Simulation summary

Task: estimate the r2SCAN meta-GGA result for rhombohedral La$_2$RuZn$_3$ [R$\bar{3}$m, #166].
Answer: resistivity at 300 K 87.2 μΩ cm

Task: estimate the DFT (PBEsol) result for orthorhombic CCuLa$_2$ [Immm, #71].
Answer: resistivity at 300 K 47.4 μΩ cm

Q: What does DFT (PBEsol) give for orthorhombic MoNb$_3$Ru$_2$ [Cmmm, #65]?
A: The resistivity at 300 K is 32.1 μΩ cm.

Task: estimate the r2SCAN meta-GGA result for rhombohedral C$_2$TaZr [R3m, #160] (at the lattice parameters of TaNbC$_2$).
Answer: resistivity at 300 K 43.3 μΩ cm

Task: estimate the r2SCAN meta-GGA result for rhombohedral MoTi$_4$ [R$\bar{3}$m, #166].
Answer: resistivity at 300 K 49.7 μΩ cm
In experiments on Ti0.8Mo0.2 (alloy, Im-3m), the resistivity is 118 μΩ cm (298 K).

Q: What does r2SCAN meta-GGA give for CdCu6Si [P-6m2]?
A: The resistivity at 300 K is 9.4 μΩ cm.

Task: estimate the DFT (PBEsol) result for rammelsbergite (NiAs2) [Pnnm].
Answer: resistivity at 300 K 16.2 μΩ cm

Task: estimate the DFT (PBEsol) result for tetragonal CuRhSi$_2$Y [I$\bar{4}$m2, #119].
Answer: resistivity at 300 K 23.1 μΩ cm

Q: What does r2SCAN meta-GGA give for cubic AlMgNiRu [F$\bar{4}$3m, #216]?
A: The resistivity at 300 K is 4.5 μΩ cm.

Q: What does r2SCAN meta-GGA give for tetragonal Mo$_2$RhTa$_3$ [P4/mmm, #123]?
A: The resistivity at 300 K is 26.2 μΩ cm.

Task: estimate the DFT (PBEsol) result for hexagonal AlCu$_2$Nb [P6$_3$/mmc, #194].
Answer: resistivity at 300 K 28.5 μΩ cm

Q: What does r2SCAN meta-GGA give for hexagonal IrLa [P6$_3$/mmc, #194]?
A: The resistivity at 300 K is 20.6 μΩ cm.